Compound	Space group	Case	Functional	Remark	Result
cubic intermetallic TiPd2Hg	#225	-	PET-OMAD-S (machine-learned potential)	-	single-crystal elastic constant C11 144.7 GPa; single-crystal elastic constant C12 171.6 GPa; single-crystal elastic constant C44 59.74 GPa
tetragonal intermetallic Ag2Cu2Al3	#107	-	SevenNet-l3i5 (machine-learned potential)	doubtful: it relaxed to a cell whose proportions differ from the given one's by over 8%	single-crystal elastic constant C11 107.4 GPa; single-crystal elastic constant C12 109.0 GPa; single-crystal elastic constant C13 104.5 GPa; single-crystal elastic constant C33 123.2 GPa; single-crystal elastic constant C44 33.58 GPa
tetragonal bismuth oxyselenide	#139	-	CHGNet 0.3.0 (machine-learned potential)	-	single-crystal elastic constant C11 110.2 GPa; single-crystal elastic constant C12 79.61 GPa; single-crystal elastic constant C13 51.20 GPa; single-crystal elastic constant C33 88.91 GPa; single-crystal elastic constant C44 -15.97 GPa
trigonal Sc3C2F	#164	-	SevenNet-0 (machine-learned potential)	-	single-crystal elastic constant C11 228.1 GPa; single-crystal elastic constant C12 106.6 GPa; single-crystal elastic constant C13 73.18 GPa; single-crystal elastic constant C33 192.4 GPa; single-crystal elastic constant C44 -3.61 GPa
cubic niobium metal	#225	-	PET-OMat-S (machine-learned potential)	doubtful: the cell is unstable against strain in DFT	single-crystal elastic constant C11 3.51 GPa; single-crystal elastic constant C12 225.3 GPa; single-crystal elastic constant C44 -42.38 GPa
rhombohedral B5NP2As2	#160	-	MACE-MPA-0 (machine-learned potential)	-	single-crystal elastic constant C11 207.6 GPa; single-crystal elastic constant C12 231.2 GPa; single-crystal elastic constant C13 105.9 GPa; single-crystal elastic constant C33 370.8 GPa; single-crystal elastic constant C44 71.46 GPa
Pb2HfTiO6	P4mm	-	MACE-MPA-0 (machine-learned potential)	-	single-crystal elastic constant C11 240.0 GPa; single-crystal elastic constant C12 75.05 GPa; single-crystal elastic constant C13 80.32 GPa; single-crystal elastic constant C33 103.8 GPa; single-crystal elastic constant C44 -126.6 GPa
Ca2SbPO6	Fm-3m	-	MACE-MPA-0 (machine-learned potential)	-	single-crystal elastic constant C11 223.3 GPa; single-crystal elastic constant C12 99.70 GPa; single-crystal elastic constant C44 -113.4 GPa
rhombohedral intermetallic GdIr3	#166	-	PET-OMat-S (machine-learned potential)	-	single-crystal elastic constant C11 271.5 GPa; single-crystal elastic constant C12 189.3 GPa; single-crystal elastic constant C13 129.7 GPa; single-crystal elastic constant C33 344.5 GPa; single-crystal elastic constant C44 -24.72 GPa
TiCuAl2	P4/mmm	on the lattice of CoCuAl2	EAM (force field)	-	single-crystal elastic constant C11 240.8 GPa; single-crystal elastic constant C12 63.53 GPa; single-crystal elastic constant C13 161.3 GPa; single-crystal elastic constant C33 188.1 GPa; single-crystal elastic constant C44 84.52 GPa
cubic CeOSe	#216	-	DFT (PBEsol)	doubtful: the cell is unstable against strain in DFT	single-crystal elastic constant C11 149.3 GPa; single-crystal elastic constant C12 67.50 GPa; single-crystal elastic constant C44 -993.7 GPa
AuSbS2	R-3m	-	PET-OMat-S (machine-learned potential)	-	single-crystal elastic constant C11 87.33 GPa; single-crystal elastic constant C12 76.75 GPa; single-crystal elastic constant C13 53.06 GPa; single-crystal elastic constant C33 76.80 GPa; single-crystal elastic constant C44 -24.37 GPa